DFT results

Task: estimate the DD-PBE0 on HSE06 geometries result for the P–B complex (P_N–B_Ga) in wurtzite gallium nitride (charge +1, spin 1/2, about Cs symmetry, nucleus: N with 1 B at 1.58 Å and 3 Ga at 2.00 to 2.09 Å, 2.87 Å from the atom with the most spin) (remark: this charge is never the stable one).
Answer: isotropic ¹⁴N hyperfine coupling a 8.91 MHz, axial ¹⁴N hyperfine coupling b (A∥ = a + 2b) 5.08 MHz, quadrupole coupling eQVzz/h of ¹⁴N -1.05 MHz and net spin on the atom (in its Voronoi cell) 0.096 electrons

Task: estimate the RPBE//rev-vdW-DF2 result for ZrHBr3 adsorbed on Al-terminated D023-ZrAl3(110) (remark: the same calculation in rev-vdW-DF2 missed its lab check).
Answer: formation energy (against Zr(s), HBr(g) and H2(g)) -5.53 eV

Q: What does DD-r²SCAN give for a La-site vacancy (V_La) in rhombohedral lanthanum aluminate (total magnetic moment 1 μB for q = -2 and 0 μB for q = -3) (remark: from an extrapolated curve; such values missed their lab check)?
A: The relaxation energy (charge -2, from the geometry of charge -3) is 1.11 eV and the Huang Rhys factor (charge -2, from the geometry of charge -3) is 39.

Q: What does DFT-r2SCAN give for polar orthorhombic (Pca21) HfO2 with Mg on 3.12% of the cation sites and Ta on 6.25% of the cation sites (stress-free, one quasi-random Hf29Ta2MgO64 cell)?
A: The mean static permittivity (at fixed strain) is 22.2, the static permittivity along the long axis a (at fixed strain) is 19.6, the static permittivity along b (at fixed strain) is 24.4 and the static permittivity along the polar axis c (at fixed strain) is 22.6.

Q: What does optB88-vdW on rev-vdW-DF2 geometries give for an ordered monolayer of the carboxylic acid C19H38O2 (R-COOH → RCOO* + ½ H2, R = octadecyl) on clean aluminum (111) surface (packing density 4.84 molecules/nm², 1 per supercell) (remark: this kind of calculation missed its lab check; such changes were mostly too negative; noisy by about 0.05 eV; a thicker slab binds a little more weakly)?
A: The change in work function on coating is -1.84 eV.

Q: What does DFT-r2SCAN give for B on Si's site next to Y on Hf's site in HfSiO4 (I41/amd) (charge 0, Cs symmetry, atom: the defect's B, with 4 O as neighbours)?
A: The single-atom (Einstein) wavenumber (stiffest axis, with all other atoms held) is 1023 cm-1, the single-atom (Einstein) wavenumber (middle axis, with all other atoms held) is 983 cm-1 and the single-atom (Einstein) wavenumber (softest axis, with all other atoms held) is 531 cm-1.

Q: What does HSE06 on r²SCAN geometries give for an O atom (bonded to 1 Ga and 3 Zn; 2.68 Å from the defect) at interstitial H (charge +1; as a hydroxyl; nearest metals Zn at 2.3 Å, Zn at 2.4 Å, Zn at 2.5 Å, Ga at 2.8 Å and Zn at 2.8 Å) in amorphous In-Ga-Zn oxide (In:Ga:Zn = 1:3:6) (remark: such values missed their lab check; a learned potential made the glass)?
A: The quadrupole coupling C_Q of ¹⁷O is 2.21 MHz.

Task: estimate the DD-PBE0 on HSE06 geometries result for the Li–Li complex (Li_Zn–Li_Zn) in B4 zinc oxide (charge -1, spin 1/2, about C1 symmetry, nucleus: O with 3 Zn at 1.93 to 1.94 Å and 1 Li at 1.95 Å, 3.0 Å from the atom with the most spin).
Answer: isotropic ¹⁷O hyperfine coupling a -6.55 MHz, axial ¹⁷O hyperfine coupling b (A∥ = a + 2b) -6.46 MHz, quadrupole coupling eQVzz/h of ¹⁷O 2.55 MHz and net spin on the atom (in its Voronoi cell) 0.036 electrons

Q: What does r²SCAN+rVV10 give for one C atom on free-standing graphene with a Stone-Wales defect (remark: bonds of the sheet break open; a trap on the path costs more to leave; only between two bound sites, not for getting free; leaving the opening costs more; changing places with one of the sheet's atoms may be far easier)?
A: The zero-point correction to the barrier to pass through the sheet from where it lands is -0.02 eV.

Q: What does DFT-r2SCAN give for Be on Si's site in TiSi (Pnma)?
A: The Bader charge of Be is 0.34 e, the magnetic moment of Be is 0 μB, the relaxation volume is -3.1 Å³, the shortest Be-Si distance is 2.24 Å and the shortest Be-Ti distance is 2.56 Å.

Q: What does DFT-r2SCAN give for Ti2AlN (No. 194) (MAX phase, shear on the (10-10) plane in the [-12-10] direction, all other stress components relaxed)?
A: The volume change (at 1.4% shear strain) is 0.0 %, the volume change (at 3.5% shear strain) is 0.0 %, the volume change (at 7% shear strain) is 0.2 %, the volume change (at 10.5% shear strain) is 0.5 %, the volume change (at 14% shear strain) is 0.7 % and the volume change (at 17.5% shear strain) is 0.9 %.

Q: What does PW6B95-D3(BJ)//ωB97X-D3(BJ) give for an intermediate of the gas-phase reaction Hf(N(CH3)2)3Cp + cyclo[NHSiH2NHSiH2] → Hf(NHSiH2NHSiH2N(CH3)2)(N(CH3)2)2Cp (singlet, with both the old and the new bonds, off the path; second reactant: a molecular model of a silazane ring of two Si; surface modeled: silicon nitride) (remark: not checked against measurements; a structure keeps a stray imaginary mode)?
A: The enthalpy at 298 K relative to the separated reactants is -67.3 kJ/mol.

Q: What does optB88-vdW//rev-vdW-DF2 give for atomic H adsorbed on Ir(211) precovered with 2.2 hfac per nm² (1.82 nm² cell, hfac: hexafluoroacetylacetonate) (remark: the same calculation in rev-vdW-DF2 missed its lab check on clean surfaces; the clean surface's cell may differ in width)?
A: The change in adsorption energy from the clean surface (positive if weaker) is 0.19 eV.

Task: estimate the HISS result for Zr on Si's site near the interface of orthorhombic Hf0.5Zr0.5O2(100) on amorphous SiO2 (1.1 Å into the amorphous SiO2 from interface 1, at a site bonded to 4 O) (remark: one site in one model; shallow levels aren't counted).
Answer: stable charge with the Fermi level at the VBM of orthorhombic Hf0.5Zr0.5O2 2 e and stable charge with the Fermi level at the CBM of orthorhombic Hf0.5Zr0.5O2 -1 e

Task: estimate the PBEsol with a finer k-mesh on r²SCAN+rVV10 geometries result for a metal–ferroelectric–metal stack (P4mm PbTiO3 (001) film, RuAl (001) electrodes with Ru termination, short-circuited) (16 cation planes thick, ending in TiO2 below and PbO above, CsCl-type RuAl strained to fit the film, abrupt single-domain model, at the bottom electrode) (remark: the same calculation in r2SCAN+rVV10 missed its lab check; the electrode is strained by up to 8.0%; carriers spilled into the film in r2SCAN+rVV10, so barriers and fields reflect a pinned band edge, not the interface; includes any change in the interface's bonding).
Answer: change in the electron barrier on polarization switching (pointing away from the electrode minus toward it) 0.75 eV

Task: estimate the transition-state theory on r²SCAN+rVV10 result for a lone Cu adatom at a step of Pt(100) whose edge runs along a close-packed row (remark: this method missed its lab check on barriers; the program warned about an electronic state).
Answer: rate per path of hopping along the step's foot (25 °C) 640 s⁻¹, rate per path of hopping along the step's foot (100 °C) 64000 s⁻¹, rate per path of hopping along the step's foot (250 °C) 1.2e+07 s⁻¹ and rate per path of hopping along the step's foot (400 °C) 2.2e+08 s⁻¹

Q: What does DFT-HSE06 give for K substituting for Ca (K_Ca) in calcium fluoride (No. 225) (remark: the host's gap may be too narrow; not checked against measurements)?
A: The transition level above valence band (+1/0) is 0.71 eV, the transition level below conduction band (+1/0) is 8.73 eV, the transition level above valence band (0/-1) is 1.07 eV and the transition level below conduction band (0/-1) is 8.37 eV.

Q: What does r²SCAN on rescaled PBEsol geometries give for a free-standing 0.73 nm diameter [100] nanowire of Ni (Fm-3m) (14 atoms per repeat) (remark: this method missed its lab check on elements' work functions)?
A: The work function is 4.29 eV.

Q: What does PW6B95-D3(BJ)//ωB97X-D3(BJ) give for the reactant-side complex (gas-phase oxidative addition, W(CO)5 + H2S → WH(SH)(CO)5) (singlet state) (remark: not checked against measurements)?
A: The enthalpy at 298 K relative to the separated reactants is -108.4 kJ/mol.

Task: estimate the DD-PBE0 on HSE06 geometries result for the Y–Al complex (Y_Hf–Al_Hf) in polar orthorhombic hafnium oxide (No. 29) (charge -1, spin 1/2, about C1 symmetry, nucleus: Hf with 7 O at 2.06 to 2.30 Å, 3.58 Å from the atom with the most spin) (remark: this charge is never the stable one; the electron may be partly the host's own).
Answer: net spin on the atom (in its Voronoi cell) -0.001 electrons

Task: estimate the RPBE on rescaled PBEsol geometries result for a free-standing [111] nanowire (d = 0.47 nm) of cobalt (No. 225) (10 atoms per unit cell) (remark: not checked against measurements; partly reconstructed from the ideal cut).
Answer: excess energy over the bulk crystal (0 K) 1.302 eV/atom and excess energy per nominal surface area (0 K) 2.24 J/m²

Q: What does rev-vdW-DF2 give for the dissociation of Ta(CH3)3Cl2* into Ta(CH3)2Cl2* and CH3* on the Si-terminated TaSi2(10-12) slab precovered by CH3 at 6.5 per nm² (supercell area of 1.53 nm²) (remark: this method missed its lab check on clean surfaces' barriers; the surface itself rearranges; the layer rearranges into a higher form than its reference, and a lower one may exist)?
A: The activation barrier from the adsorbed reactant is 1.29 eV and the energy of the transition state relative to the gas-phase reactant is 0.83 eV.

Task: estimate the HSE06 on r²SCAN geometries result for an O atom (bonded to 1 In and 2 Ga at 1.82 to 2.10 Å) (the highest in coupling of 3 such) in amorphous InGaZnO_x (In/Ga/Zn molar ratio 1/2/1) (non-defective cell, melt-quench realization 5) (remark: such values missed their lab check; a learned potential made the glass).
Answer: quadrupole coupling C_Q of ¹⁷O 5.82 MHz

Q: What does HISS give for Cu substituting for Al (Cu_Al) in corundum (alumina) (total magnetic moment 1 μB for q = +1 and 2 μB for q = 0) (remark: the carrier changes its orbital on the way; from an extrapolated curve; such barriers missed their lab check, and real ones can be far lower)?
A: The classical capture barrier from the configuration-coordinate curves (hole capture at charge 0) is 0.06 eV.

Task: estimate the r²SCAN on HSE06 geometries result for Mn substituting for Ti (Mn_Ti) in rutile (titanium dioxide) (charge 0, spin 3/2, about D2h symmetry, nucleus: Mn with 6 O at 1.90 to 1.93 Å, part of the defect and with the most spin).
Answer: net spin on the atom (in its Voronoi cell) 2.801 electrons

Q: What does rev-vdW-DF2 give for the reaction PtF6* → PtF5* + F* on Si-terminated PtSi(011) (axes b < a < c) precovered with 17.7 Pt per nm² (supercell area of 1.58 nm²) (remark: this method missed its lab check on clean surfaces' barriers)?
A: The activation barrier from the adsorbed reactant is 0.83 eV, the energy of the transition state relative to the gas-phase reactant is -2.89 eV and the energy of the transition state less that on the clean surface, both relative to the gas is 3.50 eV.

Task: estimate the LDA on PBEsol geometries result for site-exchange disorder in titanium trialuminide (No. 139) (D0₂₂ structure, antisite disorder with LRO S = 0.75 (1 ordered, 0 random), initial magnetic moments parallel) (remark: relaxed without spin).
Answer: mean size of an atom's magnetic moment 0.00 μB and largest size of an atom's magnetic moment 0.00 μB

Task: estimate the DFT-r2SCAN result for B at the Ir(111)/TaN(0001) coincidence interface with N-terminated WC-type TaN (one solute per 1.02 nm² of interface, lattice-matched at 16:13 surface cells with a 13.9° twist, mismatch strain of 2.7% and 2.7% taken up by TaN) (remark: not checked against measurements; an idealized interface, with no sites tried inside the TaN; the fracture surfaces are metastable).
Answer: free-surface segregation energy from an interstitial site in bulk Ir (negative if bound) (solute on the TaN fracture surface) -2.16 eV

Task: estimate the ωB97X-D3(BJ) result for the reactant-side complex (gas-phase protolysis, Ti(OH)Cl3 + H2O → Ti(OH)2Cl2 + HCl) (singlet state).
Answer: Ti-Cl distance (bond that the reaction breaks) 2.25 Å, Ti-Cl Mayer bond order (bond that the reaction breaks) 0.99, H-O distance (bond that the reaction breaks) 0.97 Å, H-O Mayer bond order (bond that the reaction breaks) 0.95, Ti-O distance (bond that the reaction forms) 2.29 Å and Ti-O Mayer bond order (bond that the reaction forms) 0.35

Q: What does rev-vdW-DF2 give for an ordered monolayer of the phosphonic acid C8H19O3P (R-PO(OH)2 → RPO3* + H2, R = octyl) on clean silver (111) surface (packing density 4.63 molecules/nm², 1 per supercell) (remark: not checked against measurements)?
A: The reaction energy per molecule (from the uncoated surface and the gas, negative if favourable) is -0.15 eV, the reaction energy per area (from the uncoated surface and the gas, negative if favourable) is -0.7 eV/nm² and the work function of the uncoated surface is 4.77 eV.

Q: What does r²SCAN on r²SCAN+rVV10 geometries give for the reaction Mg-O + NH3 → Mg-NH2 + H-O of one molecule with one Mg-O bond in MgSiO3 glass (one reaction site selected for a low transition state, bond length 1.91 Å, 5 O on the attacked Mg, 1 Si and 2 Mg on the leaving O, angles to that bond at O of 88° and 170°) (remark: not checked against measurements; a learned potential made the glass; other bonds change too; the search is unsure in glasses with a metal)?
A: The energy of the molecule beside the bond before it reacts (relative to the free gas and the empty glass) is -0.94 eV.

Q: What does LAK on r²SCAN geometries give for an O atom (bonded to 3 In and 1 Zn; 3.41 Å from the defect) at an O vacancy with one H 2.1 Å away (charge -1; as H on metal; the missing O was bonded to 1 Ga and 2 Zn; the metals nearest to the vacant site are Zn at 1.4 Å, Ga at 1.6 Å, Zn at 2.8 Å, Zn at 3.4 Å and Zn at 3.6 Å) in InGaZnO4 in the amorphous phase (remark: such values missed their lab check; a learned potential made the glass; metals trap two of the electrons, and in HSE06 such forms are almost never as stable as charge +1)?
A: The quadrupole coupling C_Q of ¹⁷O is 2.09 MHz.